Calculated properties

PBEsol on rescaled r2SCAN geometries gives (100) cleavage through a layer of interstitial H in molybdenum (Mo) [No. 229] (2.52 H per nm² or 1 per 4 primitive cells of the plane, neutral cell, cut between atomic planes 1.58 Å apart) (remark: not checked against measurements; may be of another magnetic state) a change in the work of rigid separation from the pure host value, per hydrogen atom of -1.63 eV, a peak cohesive stress in unrelaxed cleavage, approximated by the stress at r2SCAN's peak-stress opening of 39.8 GPa and a relative change in peak traction compared with the pure crystal, estimated at the r2SCAN peak opening of -5.8 %.
rev-vdW-DF2 gives the band of the Si-N stretch of NH2 bonded to Hf and Si (one mode per cell) at the reacting site after the step N-Hf(NH2)(NEtMe)2* + NH3 → N-Hf(NH2)2(NEtMe)* + HNEtMe (earlier: Hf(NEtMe)4 binds at N-H and loses NEtMe as HNEtMe, then NH3 replaces the grafted group's NEtMe with NH2, releasing HNEtMe) on β-Si3N4(0001) with 6.0 NH2 and 6.0 NH per nm² (1.5 nm² cell) (remark: the product may have lower forms) an average interatomic distance in the bonds that stretch of 1.772 angstrom.